We ran HSEsol on rhombohedral Sc2Rh4ZnSn (space group R-3m) and found that its calculated band gap is 0.00 eV.
When orthorhombic Ti5Cu6Al (space group Immm) is calculated with MACE-MPA-0 (machine-learned potential), the energy of formation is -0.11 eV per atom.
We ran r2SCAN on orthorhombic IrCo5Ni (space group Cmmm) (+3% equibiaxial strain in (100)) (remark: doubtful) and found that its energy relative to the unstrained cell is 14.60 meV/atom and its mean in-plane stress, positive in tension is 6.152 GPa.
When rhombohedral Nb5C4N (space group R-3m) (at 10 GPa) is calculated with SG4, the calculated band gap is 0.00 eV.
We ran MACE-MPA-0 (machine-learned potential) on orthorhombic MnFe3Co3 (space group Fmm2) and found that its volume is 11.5 Å³ per atom.
When hexagonal Pt2Si3 (space group P63/mmc) (at 8 GPa) is calculated with TASK, the density of states within about 0.2 eV of the Fermi level is 0.207 states/eV per atom.
When HfMn3Ga8 (space group P3m1) (at 1.5 GPa) is calculated with r2SCAN, the volume is 15.9 Å³ per atom.
We ran PET-OMat-S (machine-learned potential) on CrFe5Al2 (space group I4/mmm) (remark: without LO-TO splitting) and found that its top optical phonon is 383 cm⁻¹.
When tetragonal Ti4CoZn3 (space group P4/mmm) is calculated with PET-OMat-S (machine-learned potential) (remark: without LO-TO splitting), the top optical phonon is 258 cm⁻¹.
We ran PBEsol on trigonal Cr2PdTe6 (space group P-31m) and found that its lattice constant a is 6.669 Å, its lattice constant c is 5.673 Å, its density is 7.417 g/cm³, its mean distance to the nearest neighbour is 2.659 Å, its shortest distance from Te to its first shell of neighbours is 2.652 Å and its longest distance from Te to its first shell of neighbours is 2.708 Å.
When orthorhombic GeSiO4 (space group Cmmm) is calculated with HSE06, the calculated smallest direct gap is 5.124 eV.
When orthorhombic FeNi (space group Pmma) (at the lattice parameters of FePd) is calculated with PBEsol+DMFT, the largest lasting moment of a d shell in the paramagnet is 2.652 μB and the largest instantaneous moment of a d shell is 2.834 μB.
When AgCuSe (space group P63/mmc) is calculated with HSE06 (remark: doubtful: it includes the strain energy of another functional's geometry), the energy of formation is -0.16 eV per atom.
We ran LDA on rocksalt YAs (space group Fm-3m) (at the lattice parameters of NpAs) (remark: without LO-TO splitting) and found that its top optical phonon is 202 cm⁻¹.
As measured, Sr2CoReO6 (I4/m) has a = 5.566, c = 7.951 Å (rock-salt-ordered double perovskite). When Sr2CoReO6 (space group I4/m) is calculated with r2SCAN (remark: doubtful), the density is 7.001 g/cm³, the mean distance to the nearest neighbour is 2.070 Å, the lattice constant a is 5.530 Å, the lattice constant c is 8.011 Å and the mean distance from the Co site to its 6 nearest neighbours is 2.042 Å.
When tetragonal Mn6C2O (space group P42/mnm) is calculated with PBEsol, the net moment is 1.34 μB per atom.
We ran r2SCAN on hexagonal La2AuAgSi2 (space group P-6m2) and found that its volume is 23.5 Å³ per atom.
We ran SCAN+rVV10 on trigonal InBP2 (space group P3m1) (-1.5% equibiaxial strain in (0001)) and found that its density of states within about 0.2 eV of the Fermi level is 0.125 states/eV per atom.
When Ca2Ir2Al (space group Immm) (-0.75% uniaxial strain along [001]) is calculated with SCAN+rVV10, the density of states within about 0.2 eV of the Fermi level is 0.429 states/eV per atom.
We ran PBEsol on tetragonal HfV2N (space group P4/nmm) (remark: without LO-TO splitting) and found that its top optical phonon is 548 cm⁻¹.
When TiTaNiCu2 (space group P4/nmm) (-3.6% biaxial strain in the (110) plane, other dimensions held) is calculated with BLYP, the density of states within about 0.2 eV of the Fermi level is 0.612 states/eV per atom, the energy relative to the unstrained cell is 47.59 meV/atom and the mean in-plane stress, positive in tension is -16.33 GPa.
When tetragonal MnFe5Al4 (space group P4/mmm) is calculated with PET-OMat-S (machine-learned potential), the lowest optical phonon at the zone centre (negative if imaginary) is 103.0 cm⁻¹.
We ran PBEsol+D3 on AgGaClBr3 (space group P1) (remark: doubtful) and found that its hole mass (harmonic mean over directions) is 2.513 m_e.
When RhPt2NiAl4 (space group Cmmm) is calculated with r2SCAN, the density is 10.19 g/cm³, the mean distance to the nearest neighbour is 2.551 Å, the lattice constant a is 6.109 Å, the lattice constant b is 12.09 Å, the lattice constant c is 2.911 Å and the mean distance from the Rh site to its 14 nearest neighbours is 2.753 Å.